At the r²SCAN+rVV10 level, a freestanding (101)-oriented HfO2 thin film 8 cation layers thick, cut from the ferroelectric orthorhombic Pca2_1 phase (polar axis: c, biaxial strain: -3%, adsorbates per 34 Å² cell: 1 OH⁻ (positive face) + 1 H⁺ (negative face)) (remark: not checked against measurements) shows an average bond length d_avg of O coordinated to 2 metal atoms at the surface with positive polarization charge of 2.00 Å, a mean net Bader charge of O coordinated to 2 metal atoms at the positive polar face of -1.27 e, an average bond length d_avg of O coordinated to 3 metal atoms at the surface with positive polarization charge of 2.17 Å, a mean net Bader charge of O coordinated to 3 metal atoms at the positive polar face of -1.32 e, a mean metal–OH distance for OH bonded to 2 metal atoms at the positive polar face of 2.20 Å and a mean Bader charge of μ_2-OH on the face at the positive end of the polarization of -0.69 e.

According to r²SCAN+rVV10, an M-phase (P21/c) ZrO2 (-111) film with 8 layers of metal ions and vacuum on both sides (no adsorbates) (remark: not checked against measurements) has an average metal–oxygen bond distance for surface O bonded to 2 cations of 1.98 Å, a mean QTAIM charge of surface O with 2 nearest-neighbour cations of -1.21 e, an average metal–oxygen bond distance for surface O bonded to 3 cations of 2.15 Å, a mean QTAIM charge of surface O with 3 nearest-neighbour cations of -1.34 e, an average metal–oxygen bond distance for surface O bonded to 4 cations of 2.20 Å and a mean QTAIM charge of surface O with 4 nearest-neighbour cations of -1.36 e.